Simulation summary

An In atom (bonded to 6 O at 2.09 to 2.36 Å) in amorphous In2O3 (defect-free, quenched sample 1) was studied in r2SCAN with semicore states (remark: such values missed their lab check, which had only other elements; a learned potential made the glass; the sign means little, as η is near 1), where its quadrupole coupling C_Q of ¹¹⁵In equals 164 MHz.
Within r2SCAN with HSE06 band edges, a substitutional Si impurity at the Hf site in ordered Hf₀.₅Zr₀.₅O₂ (No. 2) (alloy with ordered site occupancies) (remark: the host's gap may be too narrow) is found to have a transition level above valence band (-1/-2) of 4.88 eV and a transition level below conduction band (-1/-2) of 0.49 eV.
A defect pair of H in an interstitial position and H in an interstitial position in α-quartz GeO₂ (No. 152) (ground-state configuration in each charge state) was studied in r2SCAN meta-GGA (remark: the pair may not be bound; not checked against measurements), where its transition level above valence band (+2/0) equals 2.65 eV, its pressure coefficient of the transition level's height above the valence band (+2/0) equals 65 meV/GPa and its pressure coefficient of the transition level's depth below the conduction band (+2/0) equals -23 meV/GPa.
a free pair of neutral hydrogen and nitrogen atoms (lowest state identified, spin-unrestricted SCF) was studied in scalar-relativistic r2SCAN, where its net number of unpaired spins (0.25 Å apart) equals 2, its net number of unpaired spins (0.3 Å apart) equals 2, its net number of unpaired spins (0.35 Å apart) equals 2, its net number of unpaired spins (0.4 Å apart) equals 2, its net number of unpaired spins (0.45 Å apart) equals 2 and its net number of unpaired spins (0.5 Å apart) equals 2.
antiperovskite Sc₃SnC (after r2SCAN structural relaxation) was studied in r2SCAN + Boltzmann transport with a constant mean free path (remark: this method missed its lab check), where its ordinary weak-field Hall coefficient at 295 K (negative if electron-like) equals -3.87 ×10⁻¹⁰ m³/C.
the gas-phase reaction cyclo[CH(SiI3)CHCHCHCH] → cyclo[CH(SiI2)CHCHCHCH] + I was studied in a collision-limit estimate on PBE0-D3(BJ) with Lindemann falloff (remark: not checked against measurements), where its log10 of an upper bound on the rate constant in s⁻¹ (300 °C, in 100 Pa of N2) equals -8.4.
Li on Zn's site next to Sn on Ga's site in InGaZnO4 (P2/m) (with its cations ordered, in its lowest form at each charge) was studied in HSE06 hybrid DFT (remark: the pair may not be bound; not checked against measurements), where its transition level above valence band (+2/+1) equals 0.08 eV, its pressure coefficient of the transition level's height above the valence band (+2/+1) equals -30 meV/GPa and its pressure coefficient of the transition level's depth below the conduction band (+2/+1) equals 53 meV/GPa.
Within PBEsol on HSE06 geometries, the model's 36 C atoms bonded to three C and one O in the diamond in a stack of SiO2 on diamond(111) (remark: atoms' shifts narrowly missed their lab check; one small model of the interface) is found to have a mean initial-state C 1s binding-energy shift (relative to the mean line inside the diamond) of 1.07 eV, a lowest initial-state C 1s binding-energy shift (relative to the mean line inside the diamond) of 0.82 eV and a highest initial-state C 1s binding-energy shift (relative to the mean line inside the diamond) of 1.23 eV.
A defect pair of a substitutional C impurity at the O site and a substitutional C impurity at the O site in α-quartz SiO₂ (charge +1, spin 1/2, about C1 symmetry, nucleus: C with 1 C at 1.30 Å and 2 Si at 1.87 Å, part of the defect and with the most spin) was studied in HSE06 hybrid DFT (remark: this charge is never the stable one), where its principal ¹³C hyperfine value (smallest in size) equals -30.5 MHz, its principal ¹³C hyperfine value (middle in size) equals -31.0 MHz, its principal ¹³C hyperfine value (largest in size) equals 73.1 MHz and its core-polarization part of the isotropic ¹³C hyperfine coupling equals -38.4 MHz.
Within HSE06 hybrid DFT, Zr₅Ni₄Al (No. 83) (after r2SCAN structural relaxation) is found to have a ballistic conductance per area (across the (001) plane) of 0.386 ×10¹⁵ S/m², a ballistic conductance per area (across the (100) plane) of 0.268 ×10¹⁵ S/m², a ballistic conductance per area (across the (110) plane) of 0.276 ×10¹⁵ S/m², a ballistic conductance per area (across the (101) plane) of 0.376 ×10¹⁵ S/m² and a ballistic conductance per area (across the (111) plane) of 0.366 ×10¹⁵ S/m².
Hf on Al's site in α-Al2O3 (R-3c) (neutral, 1 unpaired electron, 1e20 defects/cm³, 300 K, relaxation-time approximation) was studied in HSE06 (partly with r2SCAN force constants) + T-matrix and Boltzmann transport (remark: the same calculation in r2SCAN missed its lab check; leaves out scattering by the defect's spin or reorientation; may not be converged in the phonon mesh; the force constants are rough), where its phonon frequency (below which 50% of the heat is carried) equals 5.6 THz and its phonon mean free path (below which 50% of the heat is carried) equals 24 nm.
Within GGA-PBEsol, Al-substituting Cl at the [001] symmetric tilt Σ5 (310) grain boundary in CsCl-type RhAl (0.84 nm² per solute atom) (remark: not checked against measurements; the solute relaxes over 1 Å off that site) is found to have a segregation energy from a substitutional site in bulk RhAl (negative if bound) (most stable site) of -1.91 eV.
Cl⁻ formation from gas-phase La(SiH₃)Cl₂⁻ by neutral loss of La(SiH₃)Cl was studied in ωB97M-V//ωB97X-D3(BJ) (remark: not checked against measurements), where its dissociation energy at 0 K equals 3.31 eV.
An O atom (bonded to 4 Zn; 3.59 Å from the defect) at an O vacancy holding one H (charge -1; as H on metal; the missing O was bonded to 1 In and 3 Zn; nearest metals In at 1.9 Å, Zn at 1.9 Å, Zn at 2.3 Å, Zn at 2.4 Å and Zn at 3.6 Å) in amorphous indium-zinc oxide (1:2 In:Zn) was studied in r2SCAN meta-GGA (remark: such values missed their lab check; a learned potential made the glass; it may ionize in a larger cell; metals trap two of the electrons, and in HSE06 such forms are almost never as stable as charge +1), where its quadrupole coupling C_Q of ¹⁷O equals 2.20 MHz and its field-gradient asymmetry η equals 0.37.
A substitutional N impurity at the Ge site in zinc-blende Ge₀.₅Si₀.₅ (ordered host, q = 0, spin moment 1 μ_B per defect, N relaxes away from the lattice site, n_def = 1 × 10²⁰ cm⁻³) was studied in r2SCAN + T-matrix and Boltzmann transport (remark: this method missed its lab check; leaves out scattering by the defect's spin or reorientation; the real, disordered material conducts heat much less well), where its lattice thermal conductivity at 300 K (free paths limited by boundaries to 20 nm) equals 7.16 W/(m K), its lattice thermal conductivity at 300 K (free paths limited by boundaries to 100 nm) equals 13.9 W/(m K) and its lattice thermal conductivity at 300 K (free paths limited by boundaries to 1000 nm) equals 25.7 W/(m K).
Within RPBE, hcp Os (11-23)[1-100] symmetric tilt grain boundary (remark: the same calculation in r2SCAN missed its lab check) is found to have a grain boundary energy of 2.164 J/m².
Within RPBE, Zn at the (11-23)[1-100] symmetric tilt grain boundary in hcp Ru (1.21 solutes per nm² of boundary) (remark: the same calculation in r2SCAN missed its lab check) is found to have a segregation energy from its most stable site in bulk Ru (negative if bound) (most stable site) of -0.90 eV.
Within r2SCAN-D4/SMD//B3LYP-D4, the aqueous cleavage of the B-N bond of B(NH2)(OH)-NHB(NH2)2 (a cluster model of boron nitride) by acid hydrolysis with H3O⁺ (3 further explicit waters, etchant at 1 mol/L, associative path) (remark: this method missed its lab check; probably overstates the barrier, as another protonated group would leave first) is found to have a Gibbs energy barrier at 25 °C (largest rise from the reactants or any minimum reached first) of 33.9 kJ/mol and a log10 of the Eyring rate per bond in s⁻¹ (25 °C, 1 mol/L of etchant) of 6.9.
the aqueous cleavage of the Ge-Ge bond of Ge(GeH3)(OH)2-GeH3 (a cluster model of germanium) by HF with H3O⁺ (associative mechanism, 3 additional explicit waters, preformed etchant complex at 1 mol/L) was studied in ωB97M-V/SMD//B3LYP-D4 (remark: this method missed its lab check), where its electronic energy of the product complex relative to the separated reactants equals -76.0 kJ/mol.
An O atom (neighbours Ga at 1.81 Å (which has 4 O), In at 2.10 Å (5 O), In at 2.19 Å (6 O); 2.87 Å from the defect) at an O vacancy (charge +2; the missing O was bonded to 1 In, 1 Ga and 1 Zn; nearest metals Zn at 2.1 Å, Ga at 2.7 Å, In at 2.9 Å, Zn at 3.4 Å and Ga at 3.5 Å) in non-crystalline In–Ga–Zn oxide with [In]:[Ga]:[Zn] = 1:2:1 was studied in LAK ΔSCF on r2SCAN geometries (remark: not checked against measurements; a learned potential made the glass; includes a lasting rearrangement of the glass; without the cell's charged background, about 0.2 eV higher per unit of positive charge), where its core-level O 1s binding-energy shift (relative to its element's mean in the defect-free film) equals 0.10 eV.
Within r2SCAN + T-matrix and Boltzmann transport, B on Zn's site in zinc-blende ZnSe (F-43m) (charge +1, no free-carrier scattering, 1e20 defects/cm³) (remark: this method missed its lab check on dopants that give free carriers; the defect's scattering is probably a little low) is found to have a mean phonon-defect scattering rate from the force-constant change alone (0.5 THz) of 0.021 ns⁻¹, a mean phonon-defect scattering rate from the force-constant change alone (1 THz) of 0.55 ns⁻¹, a mean phonon-defect scattering rate from the force-constant change alone (1.5 THz) of 6.6 ns⁻¹, a mean phonon-defect scattering rate from the force-constant change alone (2 THz) of 29 ns⁻¹ and a mean phonon-defect scattering rate from the force-constant change alone (3 THz) of 63 ns⁻¹.
Within DD-PBE0, amorphous indium gallium zinc oxide (In:Ga:Zn = 3:1:1 in atomic ratio) with interstitial hydrogen (model 4 (168 atoms/cell)) (remark: a learned potential made the glass; not checked against measurements) is found to have a transition level below conduction band (+1/-1, between each charge's most stable site, counting only the hydride at -1) of -0.74 eV and a transition level below conduction band (+1/-1, between each charge's most stable site) of -0.49 eV.
A substitutional Br impurity at the O site in monoclinic HfO₂ (No. 14) (substitutional on Wyckoff letter e (multiplicity 4), CN(Hf) = 3, CN(O) = 1, overall mean neighbour distance 2.19 Å) was studied in r2SCAN meta-GGA (remark: this charge state isn't settled), where its distance from the Br atom to its nearest neighbour, Hf (charge 0) equals 2.48 Å and its displacement of the Br atom from the lattice site (charge 0) equals 0.76 Å.
Within r2SCAN meta-GGA, 3C-SiC (space group F-43m) with 1.56% of the C atoms replaced by N (7.6×10²⁰ cm⁻³) (periodic dopants in charge state q = 0, undoped lattice parameters from r2SCAN) (remark: the same calculation in HSE06 missed its lab check) is found to have a change from spin-orbit coupling in the optical effective mass (undoped host with as many electrons in rigid bands) of 0.0 %.